{"compound": "Ba3SiO", "space_group": "Pnma", "method": "r2SCAN+rVV10", "net magnetic moment μ [μ_B/atom]": 0.00}
{"compound": "lithium iron fluorosulfate", "space_group": "C2/c", "method": "r2SCANh", "net magnetic moment μ [μ_B/atom]": 0.00}